Computed values

At the TPSS level, In2MgPb (space group P63/mmc) (remark: doubtful: the k-mesh, or the interpolation on it, may be too coarse) shows a DOS within ~0.2 eV of EF of 0.403 states/eV per atom.
At the PBEsol level, Sn2HfRuO6 (space group Fm-3m) (on the lattice of Pb2HfRuO6) shows a DOS within ~0.2 eV of EF of 0.576 states/eV per atom.
At the PBE level, TaSiCSn (space group Pmm2) shows a DOS within ~0.2 eV of EF of 0.541 states/eV per atom and a mean magnitude of the group velocity on the Fermi surface of 3.711 10⁵ m/s.
At the PBEsol level, IrCo7 (space group Fmmm) shows a DOS within ~0.2 eV of EF of 1.419 states/eV per atom, a spin polarization around the Fermi energy of -36.86 % and a maximum local spin moment of 1.685 Bohr magnetons.
According to WC, VNb2GeSi5 (space group I4mm) (at 3 GPa) has a DOS within ~0.2 eV of EF of 0.345 states/eV per atom.
At the LDA level, molybdenum (at 6 GPa) shows a DOS within ~0.2 eV of EF of 0.616 states/eV per atom and a mean magnitude of the group velocity on the Fermi surface of 8.206 10⁵ m/s.
According to PBE, Rb2WI6 (space group Fm-3m) has a DOS within ~0.2 eV of EF of 1.183 states/eV per atom, an isotropic shear modulus μ (Hill approximation) of 4.00 GPa, a Hill-averaged Young's modulus of 10.46 GPa, a c11 of 12.35 GPa, a c12 of 7.48 GPa and a c44 of 5.58 GPa.
At the PBE level, Hf3V2N5 (space group R-3m) (+2% uniaxial strain along [0001]) (remark: doubtful) shows a DOS within ~0.2 eV of EF of 0.588 states/eV per atom and a maximum local spin moment of 0.000 Bohr magnetons.